Computed values

Al2BeC2 in R3m was studied in r2SCAN, where its bulk modulus equals 177 GPa. SrY4Si3O13 in P-6 was studied in r2SCAN, where its depth of the self-trapped electron's level equals 1.60 eV, its electron self-trapping energy equals 0.62 eV and its depth of the level of an electron self-trapped on Y equals 1.60 eV.